First-principles data

[BEEF-vdW] ScCuRhSi₂ (F222): density of states within about 0.4 eV of the Fermi level = 0.578 states/eV per atom, highest zone-centre vibration of the computed cell = 492.8 cm⁻¹
[WC] Ti2SiC (P4/mmm): density of states within about 0.4 eV of the Fermi level = 0.262 states/eV per atom, highest zone-centre vibration of the computed cell = 545.7 cm⁻¹